| Compound | Symmetry | Theory | Result |
|---|---|---|---|
| Al2AuY2 | P4/mbm | DFT-r2SCAN | interband contribution to ε_2 at 3 eV 10; interband contribution to ε_2 at 5 eV 8.9 |
| Al4GaAu3Y2 | P-4m2 | DFT-r2SCAN | interband contribution to ε_2 at 3 eV 13; interband contribution to ε_2 at 5 eV 7.2 |
| Cu12Pd3Rh | P4/mmm | DFT-r2SCAN | interband contribution to ε_2 at 0.5 eV 42; interband contribution to ε_2 at 0.75 eV 25; interband contribution to ε_2 at 1 eV 23; interband contribution to ε_2 at 1.25 eV 23; interband contribution to ε_2 at 1.5 eV 23; interband contribution to ε_2 at 2 eV 17 |
| AlZnDy | P63/mmc | DFT-r2SCAN | interband contribution to ε_2 at 0.5 eV 32; interband contribution to ε_2 at 0.75 eV 13; interband contribution to ε_2 at 1 eV 15; interband contribution to ε_2 at 1.25 eV 29; interband contribution to ε_2 at 1.5 eV 21; interband contribution to ε_2 at 2 eV 11 |